HSE06 run on ScAsS [Pnma, #62] finished: calculated bandgap = 0.00 eV